ωB97X-D3(BJ) gives gaseous Ni(N2)⁻ (doublet, in loosely held pieces, anion of: (dinitrogen)nickel) a shortest Ni-N distance of 4.736 Å.
ωB97X-D3(BJ) predicts that gaseous Ni(iPr-amd)⁺ (triplet, cation of: (N,N'-diisopropylacetamidinato)nickel) has a shortest Ni-N distance (center to ligand) of 1.895 Å, a longest Ni-N distance (center to ligand) of 1.901 Å and a N-Ni-N angle of 70 degrees.